{"compound": "AgLaGe₂S₆", "space_group": "C2/c", "method": "DFT (r2SCAN)", "electron density-of-states effective mass [mₑ]": 1.6, "effective DOS N_c (T = 300 K) [per cm³]": 5.1e+19, "CB1–CB2 separation [eV]": 0.24, "hole mass [mₑ]": 1.8, "density of states effective mass of holes [mₑ]": 2.8, "N_v at 300 K [per cm³]": 1.1e+20}
{"compound": "Mo₂LuNaO₈", "space_group": "I4̄", "method": "DFT (r2SCAN)", "electron density-of-states effective mass [mₑ]": 3.7, "effective DOS N_c (T = 300 K) [per cm³]": 1.8e+20, "CB1–CB2 separation [eV]": 0.46, "hole mass [mₑ]": 3.2, "density of states effective mass of holes [mₑ]": 6.2, "N_v at 300 K [per cm³]": 3.8e+20}
{"compound": "AlMnNa₂S₄", "space_group": "I4̄", "method": "DFT (r2SCAN)", "electron density-of-states effective mass [mₑ]": 9.9, "effective DOS N_c (T = 300 K) [per cm³]": 7.8e+20, "splitting between the lowest CB and the next like-spin CB [eV]": 1.30, "hole mass [mₑ]": 2.4, "density of states effective mass of holes [mₑ]": 2.6, "N_v at 300 K [per cm³]": 1.1e+20}
{"compound": "BaSrSi", "space_group": "Pnma", "method": "DFT (r2SCAN)", "electron density-of-states effective mass [mₑ]": 0.22, "effective DOS N_c (T = 300 K) [per cm³]": 2.6e+18, "CB1–CB2 separation [eV]": 0.58, "hole mass [mₑ]": 0.25, "density of states effective mass of holes [mₑ]": 0.47, "N_v at 300 K [per cm³]": 8.1e+18}